Calculated properties

crystal & symmetry & system & functional & remark & result \\
\hline
alpha-Al$_2$O$_3$ & - & V$_{Al}$-Y$_{Al}$, charge 0, spin 1/2, about C1 symmetry, nucleus: Al with 6 O at 1.86 to 1.94 Å, 1.89 Å from the atom with the most spin & DD-PBE0 on HSE06 geometries & a lower, rearranged state exists & e²qQ/h of ²⁷Al -3.82 MHz; N↑ − N↓ in the atom's Voronoi cell -0.005 electrons \\
wurtzite AlN & P63mc & Ca on Al's site next to Mg on Al's site, charge 0, spin 1, about Cs symmetry, nucleus: Al with 4 N at 1.83 to 1.92 Å, 1.92 Å from the atom with the most spin, mean of 2 alike & HSE06 & the ground state is unsure & e²qQ/h of ²⁷Al 7.80 MHz; η 0.45; N↑ − N↓ in the atom's Voronoi cell -0.005 electrons; PAW-sphere s spin population of the atom -0.003 electrons; N$_p$↑ − N$_p$↓ in the atom's PAW sphere -0.006 electrons; N$_d$↑ − N$_d$↓ in the atom's PAW sphere 0.003 electrons \\